DFT results

compound; system; functional; remark; result
amorphous oxide of In and Ga in the atomic ratio 1:2; "Ga atom (neighbours O at 1.82, 1.89 and 1.89 Å; H at 1.58 Å; nearest metal In at 2.87 Å; 1.58 Å from the defect) at an O vacancy holding one H (charge 0; as H on metal; the missing O was bonded to 1 In and 2 Ga; nearest metals Ga at 1.8 Å, Ga at 1.9 Å, In at 2.5 Å, In at 3.3 Å and Ga at 3.4 Å)"; HSE06 on r2SCAN geometries; "not checked against measurements; a learned potential made the glass; this method's Ga and In couplings were 30 to 70% too small in two measured radicals; the isotropic part lacks core polarization; this form is never the stable one in HSE06"; "isotropic ⁶⁹Ga hyperfine interaction A_iso 646 MHz; smallest-magnitude principal component of the ⁶⁹Ga HFC tensor 622 MHz; ⁶⁹Ga hyperfine coupling A_yy (intermediate-magnitude principal value) 623 MHz; gallium-69 principal hyperfine parameter A of largest magnitude 691 MHz"
Ta(110) (clean surface); "C atom (in C6H18HfN3; bonded to 3 H and N; C-N 1.47 Å; one of 5 alike) of the adsorbed product of the step Hf(NMe2)4 → Hf(NMe2)3* + NMe2*, coverage = 0.81/nm2"; PBEsol ΔSCF on r2SCAN+rVV10 geometries; "not checked against measurements; the product may have lower forms"; core-level C 1s binding-energy shift (relative to C bonded to 3 H and N in gaseous Hf(NMe2)4, a mean over 8 such atoms, after adding the adsorbate-free surface's work function) -0.42 eV
nitrided SiO2 on the (0001) and (000-1) faces of 4H-SiC; "Si atom (bonded to 3 O at 1.63 to 1.64 Å and 1 Si at 2.56 Å; 1.4 Å from the defect's centre; 4.1 Å into the amorphous SiO2 from the interface at the C face (000-1) of 4H-SiC) at an O vacancy (charge 0; 5.4 Å into the amorphous SiO2 from the interface at the C face (000-1) of 4H-SiC) in a stack"; HSE06 ΔSCF; "atoms' shifts narrowly missed their lab check; one small model of the interface; the frozen core made Si's shifts 12% too large in test molecules"; Si 2p core-level shift relative to the same atom in the defect-free structure -0.56 eV
p-OSG (SiCOH) with 2 CH3 per 3 Si (cell composition Si27C18O45H54); reaction Si-CH3 + CH3OH → Si-OCH3 + CH4 of one molecule with one Si-CH3 bond, transition state of attack on Si bonded to 3 O and 1 C, at one 1.84 Å bond chosen for a low-energy TS, the leaving C linked to 3 H and 1 Si with angles of 110°, 111° and 111° to that bond; r2SCAN+rVV10; the glass is a bond-switching model; "imaginary wavenumber ν̃‡ with the spectator glass atoms fixed 1083 cm⁻¹; Si(attacked)–C(leaving) distance 2.16 Å; Si–O distance (attacked atom to the molecule's O) 1.79 Å; internuclear distance r from the transferred H to the O of the attacking molecule 1.12 Å; distance between the leaving C and the transferred H 1.50 Å"
unmodified silver (111); ordered monolayer of the carboxylic acid C8H8O2 (R-COOH → RCOO* + ½ H2, R = benzyl), 4.63 molecules per square nanometre, with 2 in the computational cell; rev-vdW-DF2; not checked against measurements; "ΔE_rxn per molecule (vs uncoated surface + gas, negative if favourable) -0.65 eV; area-normalized reaction energy with respect to the uncoated substrate and the vapor (negative values favorable) -3.0 eV/nm²; bare-surface work function Φ_0 4.78 eV"
reactant complex (RC) for the ligand-exchange reaction Sn(CH3)Cl3 + Al(CH3)3 → Sn(CH3)2Cl2 + Al(CH3)2Cl in the gas phase; in the singlet electronic state; r2SCAN-D4//ωB97X-D3(BJ); not checked against measurements; H_rel (298 K, separated reactants as zero) -32.0 kJ/mol
(CH3)3CNH2 adsorbed on Mo(110) precovered with 5.3 I per nm²; 1.12 nm² cell; rev-vdW-DF2; -; "net adsorbate charge (Bader partitioning of the electron density) -0.01 e; adsorption-induced work function change -0.45 eV; largest harmonic frequency of the adsorbed species 3309 cm⁻¹"
[NbO(C2HO4)(C2O4)(H2O)2] (solvent: water); "distorted pentagonal bipyramidal, singlet, ligand bound by 4 carboxyl O, protonated at carboxyl O; ligand, in any protonation state: oxalate"; B3LYP-D4/C-PCM with no outer waters; -; "Nb–O(carboxy) bond length, shortest 2.079 Å; longest Nb–O(carboxyl) bond length 2.404 Å; Nb–oxo bond length 1.706 Å; shortest bond distance between niobium and an aqua ligand 2.197 Å; longest Nb–O(aqua) distance 2.256 Å"